Q: What does ωB97M-V//ωB97X-D3(BJ) give for the homogeneous gas reaction in which RhCl(PF3) oxidatively adds CH3CH2I to afford Rh(C2H5)ClI(PF3) (remark: this method missed its lab check on transition metals' reaction enthalpies)?
A: The reaction enthalpy at 298 K is -168.2 kJ/mol, the Gibbs energy of reaction at 100 °C and 1 bar is -97.8 kJ/mol, the Gibbs energy of reaction at 200 °C and 1 bar is -78.5 kJ/mol, the Gibbs energy of reaction at 300 °C and 1 bar is -59.4 kJ/mol and the Gibbs energy of reaction at 400 °C and 1 bar is -40.4 kJ/mol.